DFT results

Mg2CdZn2Se5 in Imm2, orthorhombic, holes by r²SCAN+SOC => highest power factor over relaxation time (300 K) 6.1 ×10¹⁰ W/(m K² s), highest power factor over relaxation time (600 K) 12 ×10¹⁰ W/(m K² s), highest power factor over relaxation time (900 K) 24 ×10¹⁰ W/(m K² s)
BaMgSi in P4/nmm, tetragonal, conduction electrons by HSE06+SOC => highest power factor over relaxation time (300 K) 1.0 ×10¹⁰ W/(m K² s), highest power factor over relaxation time (600 K) 4.8 ×10¹⁰ W/(m K² s), highest power factor over relaxation time (900 K) 11 ×10¹⁰ W/(m K² s)